Simulation summary

## an isolated pair of neutral H and Rh atoms, lowest electronic state found, head-on collision, by centre-of-mass energy
scalar-relativistic CCSD(T) results
remark: not checked against measurements
closest-approach distance at 1 eV: 1.074 Å
closest-approach distance at 3 eV: 1.008 Å
closest-approach distance at 10 eV: 0.873 Å
closest-approach distance at 30 eV: 0.704 Å
closest-approach distance at 100 eV: 0.509 Å
closest-approach distance at 300 eV: 0.3435 Å

## free pair of neutral hydrogen and chromium atoms, energies in the center-of-mass system, collision at zero impact parameter, lowest state found
scalar-relativistic Hartree-Fock results
remark: not checked against measurements
closest-approach distance at 1 eV: 1.221 Å
closest-approach distance at 3 eV: 1.100 Å
closest-approach distance at 10 eV: 0.885 Å
closest-approach distance at 30 eV: 0.649 Å
closest-approach distance at 100 eV: 0.4365 Å
closest-approach distance at 300 eV: 0.2827 Å

## an isolated pair of neutral Cd and Sn atoms, lowest electronic state found, head-on collision, by centre-of-mass energy
scalar-relativistic ωB97M-V results
remark: not checked against measurements
closest-approach distance at 1 eV: 2.215 Å
closest-approach distance at 3 eV: 2.035 Å
closest-approach distance at 10 eV: 1.776 Å
closest-approach distance at 30 eV: 1.517 Å
closest-approach distance at 100 eV: 1.237 Å
closest-approach distance at 300 eV: 0.981 Å

## free pair of neutral sodium and molybdenum atoms, energies in the center-of-mass system, collision at zero impact parameter, lowest state found
scalar-relativistic Hartree-Fock results
remark: not checked against measurements
closest-approach distance at 1000 eV: 0.4898 Å
closest-approach distance at 3000 eV: 0.3202 Å

## free pair of neutral neon and vanadium atoms, energies in the center-of-mass system, collision at zero impact parameter, lowest state found
scalar-relativistic CCSD(T) results
remark: not checked against measurements
closest-approach distance at 1000 eV: 0.4003 Å
closest-approach distance at 3000 eV: 0.2474 Å

## free pair of neutral magnesium and bromine atoms, energies in the center-of-mass system, collision at zero impact parameter, lowest state found
scalar-relativistic r2SCAN results
remark: not checked against measurements
closest-approach distance at 1 eV: 1.752 Å
closest-approach distance at 3 eV: 1.670 Å
closest-approach distance at 10 eV: 1.493 Å
closest-approach distance at 30 eV: 1.246 Å
closest-approach distance at 100 eV: 0.931 Å
closest-approach distance at 1000 eV: 0.4748 Å

## free pair of neutral krypton and bismuth atoms, energies in the center-of-mass system, collision at zero impact parameter, lowest state found
scalar-relativistic Hartree-Fock results
remark: not checked against measurements; lacks spin-orbit coupling, which matters here
closest-approach distance at 1 eV: 2.951 Å
closest-approach distance at 3 eV: 2.503 Å
closest-approach distance at 10 eV: 1.976 Å
closest-approach distance at 30 eV: 1.622 Å
closest-approach distance at 100 eV: 1.270 Å

## an isolated pair of neutral S and Cd atoms, lowest electronic state found, head-on collision, by centre-of-mass energy
scalar-relativistic CCSD(T) results
remark: not checked against measurements
closest-approach distance at 1000 eV: 0.562 Å
closest-approach distance at 3000 eV: 0.3821 Å